DFT results

hafnium zirconium titanium silicide (HfZrTi$_2$Si$_8$) [#8], Ta-on-Ti substitution (Ta$_{Ti}$), 1/4 substitution by PBE -> N(E) within ~0.4 eV of E$_F$ 0.323 states/eV per atom
Be [#194] by PBEsol -> N(E) within ~0.4 eV of E$_F$ 0.068 states/eV per atom, orientationally averaged unscreened plasma frequency 5.684 eV, free-carrier plasma energy in the ab plane 6.068 eV, intraband plasma energy for polarisation parallel to the c axis 4.827 eV, mean ρ$_0$ × λ over crystal directions 19.24 10⁻¹⁶ Ω m², basal-plane ρλ 17.39 10⁻¹⁶ Ω m²
CsCl-type TiRu by PBEsol -> N(E) within ~0.4 eV of E$_F$ 0.293 states/eV per atom
lithium osmium oxide (LiOsO$_3$) [#167] by AM05 -> N(E) within ~0.4 eV of E$_F$ 0.542 states/eV per atom